Calculations on trigonal Bi4As2Se3 in P-3m1, trigonal with DFT (LDA) yield an electron band mass of 0.09 m_e.
With DFT-r2SCAN, we obtain for Pb2GeO4 in P1 an electron band mass of 0.80 m_e.